DFT results

| formula | symmetry | case | functional | remark | result |
|---|---|---|---|---|---|
| Be1 N2 Si1 | P-4m2, No. 115 | temperature: 300 | r2SCAN meta-GGA | - | r2SCAN-BTE phonon thermal conductivity at 300 K, maximised over all directions 320.96 W/(m K); isotropic average of the lattice thermal conductivity tensor at 300 K without isotopic disorder (phonon Boltzmann equation, r2SCAN meta-GGA) 293.45 W/(m K); four-phonon scattering fraction for heat-carrying modes at 300 K from the Boltzmann transport equation with r2SCAN 2.1 %; phonon mean free path at which the normalized cumulative κ_L reaches 0.5 (BTE with r2SCAN, T = 300 K) 157.5 nm; r2SCAN-BTE κ_l ∥ a at 300 K 320.96 W/(m K); b-axis lattice thermal conductivity at 300 K from the Boltzmann transport equation with r2SCAN 320.96 W/(m K) |
| F3 Mg2 Nb1 O2 | P2/m, No. 10 | temperature: 300 | r2SCAN meta-GGA | - | r2SCAN-BTE phonon thermal conductivity at 300 K, maximised over all directions 23.27 W/(m K); isotropic average of the lattice thermal conductivity tensor at 300 K without isotopic disorder (phonon Boltzmann equation, r2SCAN meta-GGA) 13.92 W/(m K); four-phonon scattering fraction for heat-carrying modes at 300 K from the Boltzmann transport equation with r2SCAN 5.8 %; phonon mean free path at which the normalized cumulative κ_L reaches 0.5 (BTE with r2SCAN, T = 300 K) 21.0 nm; r2SCAN-BTE κ_l ∥ a at 300 K 13.62 W/(m K); b-axis lattice thermal conductivity at 300 K from the Boltzmann transport equation with r2SCAN 23.27 W/(m K) |
| Nd2Ti2O7 | P21 | temperature: 300 | r2SCAN meta-GGA | - | r2SCAN-BTE phonon thermal conductivity at 300 K, maximised over all directions 3.67 W/(m K); isotropic average of the lattice thermal conductivity tensor at 300 K without isotopic disorder (phonon Boltzmann equation, r2SCAN meta-GGA) 2.94 W/(m K); four-phonon scattering fraction for heat-carrying modes at 300 K from the Boltzmann transport equation with r2SCAN 6.0 %; phonon mean free path at which the normalized cumulative κ_L reaches 0.5 (BTE with r2SCAN, T = 300 K) 40.6 nm; r2SCAN-BTE κ_l ∥ a at 300 K 3.67 W/(m K); b-axis lattice thermal conductivity at 300 K from the Boltzmann transport equation with r2SCAN 3.18 W/(m K) |
| Ag1 Al4 Ba4 O15 Y3 | P3m1, No. 156 | temperature: 300 | r2SCAN meta-GGA | - | r2SCAN-BTE phonon thermal conductivity at 300 K, maximised over all directions 1.39 W/(m K); isotropic average of the lattice thermal conductivity tensor at 300 K without isotopic disorder (phonon Boltzmann equation, r2SCAN meta-GGA) 1.06 W/(m K); four-phonon scattering fraction for heat-carrying modes at 300 K from the Boltzmann transport equation with r2SCAN 15.8 %; phonon mean free path at which the normalized cumulative κ_L reaches 0.5 (BTE with r2SCAN, T = 300 K) 3.8 nm; r2SCAN-BTE κ_l ∥ a at 300 K 0.90 W/(m K); b-axis lattice thermal conductivity at 300 K from the Boltzmann transport equation with r2SCAN 0.90 W/(m K) |
| zinc beryllium oxide ZnBeO2 | I-42d, No. 122 | temperature: 300 | r2SCAN meta-GGA | - | r2SCAN-BTE phonon thermal conductivity at 300 K, maximised over all directions 28.26 W/(m K); isotropic average of the lattice thermal conductivity tensor at 300 K without isotopic disorder (phonon Boltzmann equation, r2SCAN meta-GGA) 28.23 W/(m K); four-phonon scattering fraction for heat-carrying modes at 300 K from the Boltzmann transport equation with r2SCAN 4.2 %; phonon mean free path at which the normalized cumulative κ_L reaches 0.5 (BTE with r2SCAN, T = 300 K) 156.2 nm; r2SCAN-BTE κ_l ∥ a at 300 K 28.26 W/(m K); b-axis lattice thermal conductivity at 300 K from the Boltzmann transport equation with r2SCAN 28.26 W/(m K) |
| InGa2N3 | Cmc21 | temperature: 300 | r2SCAN meta-GGA | - | r2SCAN-BTE phonon thermal conductivity at 300 K, maximised over all directions 69.87 W/(m K); isotropic average of the lattice thermal conductivity tensor at 300 K without isotopic disorder (phonon Boltzmann equation, r2SCAN meta-GGA) 70.94 W/(m K); four-phonon scattering fraction for heat-carrying modes at 300 K from the Boltzmann transport equation with r2SCAN 3.5 %; phonon mean free path at which the normalized cumulative κ_L reaches 0.5 (BTE with r2SCAN, T = 300 K) 448.4 nm; r2SCAN-BTE κ_l ∥ a at 300 K 64.79 W/(m K); b-axis lattice thermal conductivity at 300 K from the Boltzmann transport equation with r2SCAN 66.63 W/(m K) |
| ordered AgIn0.5Ga0.5Te1.5Se0.5 | P1, No. 1 | temperature: 300 | r2SCAN meta-GGA | - | r2SCAN-BTE phonon thermal conductivity at 300 K, maximised over all directions 1.21 W/(m K); isotropic average of the lattice thermal conductivity tensor at 300 K without isotopic disorder (phonon Boltzmann equation, r2SCAN meta-GGA) 1.17 W/(m K); four-phonon scattering fraction for heat-carrying modes at 300 K from the Boltzmann transport equation with r2SCAN 24.6 %; phonon mean free path at which the normalized cumulative κ_L reaches 0.5 (BTE with r2SCAN, T = 300 K) 69.6 nm; r2SCAN-BTE κ_l ∥ a at 300 K 1.16 W/(m K); b-axis lattice thermal conductivity at 300 K from the Boltzmann transport equation with r2SCAN 1.21 W/(m K) |
| silver lead oxide Ag2PbO2 | C2/c, No. 15 | temperature: 300 | r2SCAN meta-GGA | - | r2SCAN-BTE phonon thermal conductivity at 300 K, maximised over all directions 3.03 W/(m K); isotropic average of the lattice thermal conductivity tensor at 300 K without isotopic disorder (phonon Boltzmann equation, r2SCAN meta-GGA) 2.36 W/(m K); four-phonon scattering fraction for heat-carrying modes at 300 K from the Boltzmann transport equation with r2SCAN 19.2 %; phonon mean free path at which the normalized cumulative κ_L reaches 0.5 (BTE with r2SCAN, T = 300 K) 12.6 nm; r2SCAN-BTE κ_l ∥ a at 300 K 2.52 W/(m K); b-axis lattice thermal conductivity at 300 K from the Boltzmann transport equation with r2SCAN 1.73 W/(m K) |
| cerium tantalum sulfide CeTa3S6 | P6322, No. 182 | temperature: 300 | r2SCAN meta-GGA | without scattering by spins | r2SCAN-BTE phonon thermal conductivity at 300 K, maximised over all directions 14.30 W/(m K); isotropic average of the lattice thermal conductivity tensor at 300 K without isotopic disorder (phonon Boltzmann equation, r2SCAN meta-GGA) 11.21 W/(m K); r2SCAN-BTE κ_l ∥ a at 300 K 14.30 W/(m K); b-axis lattice thermal conductivity at 300 K from the Boltzmann transport equation with r2SCAN 14.30 W/(m K); κ_L along c at 300 K (r2SCAN-BTE) 4.31 W/(m K) |
| C1 I6 La3 | P-1, No. 2 | temperature: 300 | r2SCAN meta-GGA | - | r2SCAN-BTE phonon thermal conductivity at 300 K, maximised over all directions 0.42 W/(m K); isotropic average of the lattice thermal conductivity tensor at 300 K without isotopic disorder (phonon Boltzmann equation, r2SCAN meta-GGA) 0.34 W/(m K); four-phonon scattering fraction for heat-carrying modes at 300 K from the Boltzmann transport equation with r2SCAN 14.6 %; phonon mean free path at which the normalized cumulative κ_L reaches 0.5 (BTE with r2SCAN, T = 300 K) 18.2 nm; r2SCAN-BTE κ_l ∥ a at 300 K 0.36 W/(m K); b-axis lattice thermal conductivity at 300 K from the Boltzmann transport equation with r2SCAN 0.41 W/(m K) |
| Be2GeO4 | R-3 | temperature: 300 | r2SCAN meta-GGA | - | r2SCAN-BTE phonon thermal conductivity at 300 K, maximised over all directions 43.06 W/(m K); isotropic average of the lattice thermal conductivity tensor at 300 K without isotopic disorder (phonon Boltzmann equation, r2SCAN meta-GGA) 34.65 W/(m K); four-phonon scattering fraction for heat-carrying modes at 300 K from the Boltzmann transport equation with r2SCAN 2.4 %; phonon mean free path at which the normalized cumulative κ_L reaches 0.5 (BTE with r2SCAN, T = 300 K) 242.0 nm; r2SCAN-BTE κ_l ∥ a at 300 K 27.79 W/(m K); b-axis lattice thermal conductivity at 300 K from the Boltzmann transport equation with r2SCAN 27.79 W/(m K) |
| gallium aluminum oxide GaAlO3 | R32, No. 155 | - | r2SCAN meta-GGA | - | r2SCAN-BTE phonon thermal conductivity at 300 K, maximised over all directions 15.73 W/(m K) |
| tin tungsten oxide Sn4WO11 | P-1, No. 2 | - | r2SCAN meta-GGA | - | r2SCAN-BTE phonon thermal conductivity at 300 K, maximised over all directions 15.53 W/(m K) |
| Al1 Cu1 P4 Si2 | I-4, No. 82 | temperature: 300, grain: 20 | r2SCAN meta-GGA | - | r2SCAN-BTE phonon thermal conductivity at 300 K, maximised over all directions 30.88 W/(m K); isotropic average of the lattice thermal conductivity tensor at 300 K without isotopic disorder (phonon Boltzmann equation, r2SCAN meta-GGA) 30.81 W/(m K); four-phonon scattering fraction for heat-carrying modes at 300 K from the Boltzmann transport equation with r2SCAN 5.5 %; phonon mean free path at which the normalized cumulative κ_L reaches 0.5 (BTE with r2SCAN, T = 300 K) 419.4 nm; r2SCAN-BTE κ_l ∥ a at 300 K 30.88 W/(m K); b-axis lattice thermal conductivity at 300 K from the Boltzmann transport equation with r2SCAN 30.88 W/(m K) |
| B1 Co1 O3 | R-3c, No. 167 | temperature: 300 | r2SCAN meta-GGA | - | r2SCAN-BTE phonon thermal conductivity at 300 K, maximised over all directions 70.53 W/(m K); isotropic average of the lattice thermal conductivity tensor at 300 K without isotopic disorder (phonon Boltzmann equation, r2SCAN meta-GGA) 69.12 W/(m K); four-phonon scattering fraction for heat-carrying modes at 300 K from the Boltzmann transport equation with r2SCAN 2.2 %; phonon mean free path at which the normalized cumulative κ_L reaches 0.5 (BTE with r2SCAN, T = 300 K) 127.6 nm; r2SCAN-BTE κ_l ∥ a at 300 K 70.53 W/(m K); b-axis lattice thermal conductivity at 300 K from the Boltzmann transport equation with r2SCAN 70.53 W/(m K) |
| Ag2 Al1 B1 Se4 | I-4, No. 82 | - | r2SCAN meta-GGA | - | r2SCAN-BTE phonon thermal conductivity at 300 K, maximised over all directions 0.80 W/(m K); isotropic average of the lattice thermal conductivity tensor at 300 K without isotopic disorder (phonon Boltzmann equation, r2SCAN meta-GGA) 0.74 W/(m K); four-phonon scattering fraction for heat-carrying modes at 300 K from the Boltzmann transport equation with r2SCAN 26.6 %; phonon mean free path at which the normalized cumulative κ_L reaches 0.5 (BTE with r2SCAN, T = 300 K) 4.3 nm; r2SCAN-BTE κ_l ∥ a at 300 K 0.80 W/(m K); b-axis lattice thermal conductivity at 300 K from the Boltzmann transport equation with r2SCAN 0.80 W/(m K) |